Q: What does transition-state theory on HSE06-D3(BJ)//r2SCAN+rVV10 give for the reaction O-H* + AlMe2(OiPr) → O-AlMe2* + iPrOH (AlMe2(OiPr) = isopropoxodimethylaluminium) at a full inhibitor layer of (dimethylamino)trimethylsilane (bound by SiMe3(NMe2) + H* → SiC3H9* + C2H7N; 2.7 per nm²), less one molecule per cell, on amorphous Al2O3 with 7.2 OH per nm² (1.11 nm² cell, gas at 10 Pa) (remark: not checked against measurements; one patch of a glass that a learned potential made; the slab has a lower form; with estimated vibrations)?
A: The Ea,des of the gaseous product at 250 °C (Arrhenius) is 0.56 eV, the log10 of the desorption rate constant of the gaseous product in s⁻¹ at 250 °C is 12.7 and the log10 of the reaction probability per impingement at T = 250 °C is 0.0.